Calculated properties

r²SCAN gives CoAlB3O7(OH) in P-43m a B$_{0}$ of 251 GPa.

r2SCAN+U gives LiCoMnO$_{4}$ in P4$_{1}$22, No. 91 a B$_{0}$ of 159 GPa.